First-principles data

TASK run on BaRuO₄ (space group I4₁/a) (remark: not the ground state) finished: net magnetization = 0.33 μB/atom
optB88-vdW run on CoPtNi2 (space group I4/mmm), (100) surface, 7.2 Å film finished: net magnetization = 0.92 μB/atom
vdW-DF2 run on RhNi3 (space group I4/mmm), (100) surface, 3.5 Å film finished: net magnetization = 0.78 μB/atom
PBEsol run on MgMnAu₂, film with its surfaces parallel to the (110) planes, ≈9 Å thick, Mg → Zn substitution at the outermost Mg sites finished: net magnetization = 1.03 μB/atom
r2SCAN run on IrCoGe₂ (space group P4/mmm) finished: net magnetization = 0.23 μB/atom
HISS run on Ba₂CaRuO₆ (1 1 0) surface (space group Fm3̄m), d_slab = 8.8 Å (remark: not the ground state) finished: net magnetization = 0.20 μB/atom
BEEF-vdW run on TiPd₂Zn₃ (1 1 0) surface (space group P4mm), d_slab = 9.0 Å finished: net magnetization = 0.12 μB/atom
HSE06 run on UPt (0 0 1) surface (space group Cmcm), d_slab = 6.0 Å finished: net magnetization = 1.03 μB/atom
LDA run on CdMn2Br6 (space group C2/m), sheet, 2 layers finished: net magnetization = 1.11 μB/atom
HISS run on Co₃PtNi₂, film with its surfaces parallel to the (100) planes, thickness: approx. 11 Å, indexing: ordered cell, substitution: Cu for outermost Ni (remark: doubtful: the cells may be in different spin or electronic states, so their differences needn't come from the stated change) finished: net magnetization = 1.32 μB/atom
v2-sregTM run on Mn₂CoZn (space group P4mm) finished: net magnetization = 1.31 μB/atom
r2SCAN+rVV10 run on Cu3NiO4 (space group Fmmm) finished: net magnetization = 0.35 μB/atom
LDA run on IrCu3Al6, (11-20) film, about 8 Å thick, with Co for the outermost Al finished: net magnetization = 0.39 μB/atom
r2SCAN+rVV10 run on LaY5Ir2O14 (space group C2/m) finished: net magnetization = 0.18 μB/atom
SOGGA run on Fe9Se8 (space group Fm-3m) (remark: doubtful) finished: net magnetization = 0.83 μB/atom
BEEF-vdW run on MnNi₂, film with its surfaces parallel to the (001) planes, slab thickness ca. 11 Å, Miller indices {100} referred to the underlying cubic lattice finished: net magnetization = 1.51 μB/atom
HISS run on Mn₂TiSe₄ (0 1 0) surface (space group Cm), d_slab = 8.7 Å finished: net magnetization = 1.43 μB/atom
r2SCAN run on MnCoNi₂ (space group I4/mmm) finished: net magnetization = 1.58 μB/atom
PBEsol run on Fe₆Pt₅Ni (0 0 1) surface (space group Immm), d_slab = 16.9 Å finished: net magnetization = 1.66 μB/atom
PBEsol run on Ir₂CoZn, film with its surfaces parallel to the (100) planes, ≈9 Å thick, Co → Ni substitution at the outermost Co sites finished: net magnetization = 0.10 μB/atom
PBEsol run on Ta₂Nb₃Fe (space group Cm) finished: net magnetization = 0.02 μB/atom
r2SCAN run on CsVMo₂O₈, film with its surfaces parallel to the (101̄0) planes, ≈15 Å thick, Mo → W substitution at the outermost Mo sites finished: net magnetization = 0.17 μB/atom
PBEsol run on PrCu₉Cd₂ (1 0 0) surface (space group P4/mbm), d_slab = 4.2 Å finished: net magnetization = 0.19 μB/atom
PBEsol run on monoclinic cobalt metagermanate (0 0 1) surface, d_slab = 4.9 Å finished: net magnetization = 0.60 μB/atom
r2SCAN run on FeCo2Pt (space group I-4m2), (100) surface, 5.4 Å film finished: net magnetization = 1.88 μB/atom
TASK run on V₂AgO₆ (space group P1̄) finished: net magnetization = 0.11 μB/atom
LDA+U run on fcc thulium finished: net magnetization = 1.14 μB/atom; vs measured: Tm (P63/mmc): saturation moment per atom 7.14 μB (extrapolated to 0 K)
r2SCAN run on CoPt₄ (101̄1) surface (space group R3̄m), d_slab = 4.7 Å finished: net magnetization = 0.61 μB/atom
r2SCAN run on TiVO₄ (0 1 0) surface (space group P2₁/m), d_slab = 9.2 Å finished: net magnetization = 0.17 μB/atom
HSE06 run on RhCo₂ (1 0 1) surface (space group P4/nmm), d_slab = 10.0 Å finished: net magnetization = 1.68 μB/atom
PBEsol run on half-Heusler TbPtSb finished: net magnetization = 1.99 μB/atom
MS-B86bl run on Tb2Ni2Sn (space group P4/mbm) finished: net magnetization = 2.45 μB/atom